Task: estimate the r²SCAN+rVV10 result for the reaction Si-O + HF → Si-F + H-O of one molecule with one Si-O bond in amorphous Al2SiO5 (at one 1.58 Å bond picked for a low transition state, with the attacked Si bonded to 4 O, and the leaving O to 1 Si and 1 Al at an angle of 142° to the bond) (remark: a learned potential made the glass).
Answer: ZPE correction to the energy of the reactant complex (relative to the isolated molecule and pristine glass) 0.07 eV